DFT results

Task: estimate the PBEsol result for FeNiSe2 in #164.
Answer: N(E) within ~0.2 eV of E_F 1.053 states/eV per atom, mean Fermi speed 2.602 10⁵ m/s, Voigt–Reuss–Hill shear modulus 43.59 GPa, Hill Young's modulus E_H 119.1 GPa, elastic stiffness c11 218.6 GPa and elastic stiffness c12 123.5 GPa

Q: What does PBEsol give for the (010) Ge3Pd5Pt surface in #38 (11.5-Å-thick slab)?
A: The specific surface energy is 1.54 J/m2.